Computed values

When the (001) surface of RuIn3 (P42/mnm) (ending in half a plane of In over RuIn, from the bulk band edges) is calculated with DFT-r2SCAN, the E$_{vac}$ − E$_{CBM}$ is 4.01 eV.

When the (0 0 1) face of orthorhombic distrontium copper trioxide (Sr$_{2}$CuO$_{3}$) (No. 71) (terminated by O over Sr, from the bulk band edges) is calculated with DFT-HSE06, the E$_{vac}$ − E$_{CBM}$ is 0.69 eV.

When the Ba self-interstitial (Ba$_\text{i}$) in orthorhombic Al$_{4}$BaS$_{7}$ (No. 31) is calculated with r2SCAN with HSE06 band edges (remark: further charges may be stable), the (+/2+) charge transition level above the VBM is 3.22 eV, the (+/2+) charge transition level below the CBM is 0.93 eV, the (0/+) charge transition level above the VBM is 3.58 eV and the (0/+) charge transition level below the CBM is 0.57 eV.

We ran r2SCAN with HSE06 band edges on Fe on Zn's site in BaZn2O3 (Immm) and found that its ZPL (e⁻ capture at q = +2) is 2.28 eV, its Franck–Condon relaxation energy on electron trapping by the +2 charge state is 1.03 eV, its mean phonon energy ħω for electron capture at q = +2 is 69 meV, its lower bound to the Huang-Rhys S factor for electron capture at a centre in charge state +2 is 15.0, its classical energy barrier to non-radiative electron capture by the defect in charge state +2 is 0.38 eV and its emission peak energy for radiative electron capture in charge state +2 is 1.25 eV.

We ran DFT-r2SCAN on the (100) surface of MgF2 (Pa-3) (ending in F over Mg) and found that its shift of the outer F atoms toward the vacuum, relative to the slab midplane is -0.04 Å.

When the (110) surface of FeIr4 (I4/m) (ending in half a plane of Fe over Ir) is calculated with DFT-r2SCAN, the average surface stress (f$_{xx}$ + f$_{yy}$)/2 (positive in tension) is 2.0 N/m.

We ran r2SCAN+rVV10 on a rhombohedral Ba$_{4}$O$_{3}$(0001) slab (No. 166) (terminated by Ba over O) and found that its E$_{vac}$ − E$_{F}$ is 3.52 eV.

When the (001) surface of TiGeSi (Cmcm) (ending in half a plane of TiGeSi over TiGeSi) is calculated with DFT-r2SCAN, the average surface stress (f$_{xx}$ + f$_{yy}$)/2 (positive in tension) is 2.4 N/m.

We ran DFT-HSE06 on the (001) surface of Ag2Al2SeS3 (C2) (ending in S over Al, from the bulk band edges) and found that its E$_{vac}$ − E$_{CBM}$ is 3.94 eV.

We ran DFT-r2SCAN on a random solid solution of DyCo0.25Ru0.75Si (Pnma, No. 62) and found that its atomic volume is 17.4 Å³/atom.

When Ta vacancy in Li5TaO5 (C2/m) is calculated with r2SCAN with HSE06 band edges (remark: further charges may be stable), the (2−/0) charge transition level above the VBM is 1.98 eV, the (2−/0) charge transition level below the CBM is 3.39 eV, the (3−/2−) charge transition level above the VBM is 2.73 eV, the (3−/2−) charge transition level below the CBM is 2.64 eV, the (4−/3−) charge transition level above the VBM is 3.34 eV and the (4−/3−) charge transition level below the CBM is 2.02 eV.

When the Si-H pair (Si$_\text{Sc}$–H$_\text{i}$) in cubic scandium(III) oxide is calculated with PBE0, the association energy (Si$_\text{Sc}$[+] + H$_\text{i}$[+] → (Si$_\text{Sc}$–H$_\text{i}$)[2+], energy released on pairing) is 0.17 eV, the association energy (Si$_\text{Sc}$[+] + H$_\text{i}$[−] → (Si$_\text{Sc}$–H$_\text{i}$)[0], energy released on pairing) is 0.31 eV and the association energy (Si$_\text{Sc}$[−] + H$_\text{i}$[−] → (Si$_\text{Sc}$–H$_\text{i}$)[2−], energy released on pairing) is -0.45 eV.

When H in an interstitial position (H$_\text{i}$) in monoclinic C$_{7}$Y$_{4}$ (No. 14) is calculated with DFT-HSE06, the (0/+) charge transition level above the VBM is 0.32 eV and the (0/+) charge transition level below the CBM is 0.00 eV.

We ran r2SCAN+U+rVV10 on monoclinic Br$_{7}$IV$_{3}$ (No. 8) and found that its layer thickness z$_{max}$ − z$_{min}$ from atomic coordinates is 3.30 Å, its bulk layer spacing d is 6.24 Å and its shortest interlayer contact distance d$_{min}$ is 3.78 Å.

We ran DFT-HSE06 on Al on Mg's site in Mg3Sb2 (P-3m1) (site 2d at 1/3 2/3 0.37) and found that its (0/+) charge transition level above the VBM is 0.62 eV and its (0/+) charge transition level below the CBM is 0.00 eV.

When an orthorhombic B$_{6}$Ta$_{5}$(1 3 1) slab (No. 65) (terminated by B over TaB) is calculated with DFT-r2SCAN, the surface energy σ is 2.95 J m-2.